We ran DFT (r2SCAN) on the point defect Ta_Hf (site 2 of 3) in Hf₅TiN₆ (P3̄m1) (1 in 20) and found that its DOS near EF (about ±0.4 eV) is 0.314 states/eV per atom.
We ran DFT (PBEsol) on the point defect Pt_Al[0] in W₂PtCuAl₈ (P4/mmm) (24-atom cell) and found that its DOS near EF (about ±0.4 eV) is 0.339 states/eV per atom.
When BaMg₁₄Ga (Amm2) is calculated with DFT (PBE), the DOS near EF (about ±0.4 eV) is 0.478 states/eV per atom.
When the point defect Hᵢ[0] in GaCCl (P3̄m1) (24-atom cell) is calculated with DFT (PBE), the DOS near EF (about ±0.4 eV) is 0.127 states/eV per atom.